MACE-MPA-0 (machine-learned potential) run on ordered W₀.₂Mo₀.₈ (C2/m, #12) finished: volume = 15.7 Å³ per atom
PBEsol run on TiZr₂Hf₃N₆ (C2/m, #12) finished: lattice constant a = 10.01 Å, lattice constant b = 4.473 Å, lattice constant c = 6.341 Å, density = 10.48 g/cm³, mean distance to the nearest neighbour = 2.211 Å, β of the conventional cell = 108.4 °
PBEsol run on Na2ClF (P4/mmm), (110) surface, 10.6 Å film finished: surface energy = 0.08 J/m²
PBE+D3(BJ) run on ordered W₀.₅Mo₀.₅Se₂ (Pmma, #51), S_Se center (next to 2 Mo and 1 W), substituted fraction x = 1/16 finished: substitution energy = -0.52 eV
rSCAN run on GaAlN2 (P3m1), neutral Ga interstitial, 36-atom cell, from the pure elements (remark: doubtful: it includes the strain energy of another functional's geometry) finished: defect formation energy = 9.47 eV
r2SCAN+rVV10 run on Sn2S3Se (Pm), sheet, 1 layer (remark: doubtful) finished: ionization potential = 6.55 eV
HSE06@PBE run on beta-HfNCl finished: calculated widest gap near the Fermi level = 3.353 eV, calculated gap between filled and empty levels = 3.353 eV [measured: band gap 3.5 eV (β, indirect, approximate)]
LDA run on GaB₃P₄ (P4̄3m, #215) finished: hole mass (harmonic mean over directions) = 0.247 m_e
PBE+D3 run on Zn5SeTe4 (Imm2), (100) surface, 6.4 Å film finished: electron affinity = 3.31 eV
rev-vdW-DF2 run on AlB5N6 (Cm), sheet, 1 layer finished: cleavage energy = 0.49 J/m²
LDA run on rhombohedral InSe, nanosheet, 2 monolayers finished: mean electron mass = 0.14 electron masses
PBEsol run on BiPd (P63/mmc), (10-10) surface, 14.7 Å film finished: work function = 4.23 eV